optB88-vdW//rev-vdW-DF2 predicts that the reaction cyclo[CCH2CH2CHCHCH2CH2CH]* → cyclo[CCH2CHCHCHCH2CH2CH]* + H* on Si-terminated IrSi(011) (axes b < a < c) (remark: not checked against measurements) has a reaction energy (each species adsorbed separately) of -0.07 eV.
DFT-PBEsol predicts that Sn-substituted anatase TiO$_{2}$ (1 Sn on Ti sites per 8 formula units) (coherent (101) film at 0% biaxial strain, one P$\bar{4}$2m domain, with a, b, c as in ideal anatase, 0 K, strain held constant) (remark: the same calculation in r2SCAN+rVV10 missed its lab check) has a mean static permittivity of 49.3, a static permittivity normal to the film of 56.7, a static permittivity along a of 61.5, a static permittivity along b of 61.4 and a static permittivity along c of 24.9.